Simulation summary

Task: estimate the RPBE ΔSCF on r2SCAN+rVV10 geometries result for a surface Ru atom (bonded to 9 Ru, and to O and C of the adsorbate; level with the adsorbate-free surface's top heavy atom; one of 2 alike) beside intact adsorbed RuCpEt(CO)2 on adsorbate-free Ru(0001) (at a coverage of 0.99/nm²) (remark: its lab check passed, but had no case like this; at best metastable, as a reacted form is lower).
Answer: Fermi-referenced Ru 3d5/2 XPS binding energy calibrated to a single measured peak 279.89 eV and Ru 3d5/2 chemical shift referenced to the substrate's own Ru 3d5/2 line -0.11 eV

Q: What does PBEsol ΔSCF on r2SCAN+rVV10 geometries give for a surface Ru atom (bonded to 6 Al and 4 Ru, and to Si of the adsorbate; level with the adsorbate-free surface's top heavy atom) beside reacted SiCl4 (split into Cl2Si (on Ru) and 2 × Cl (on Al and Ru)) on clean RuAl(110) surface (at a coverage of 1.00/nm²) (remark: its lab check passed, but had no case like this; its calibration, in a metal, may not carry over; other products may be lower)?
A: The Fermi-referenced Ru 3d5/2 XPS binding energy calibrated to a single measured peak is 279.01 eV.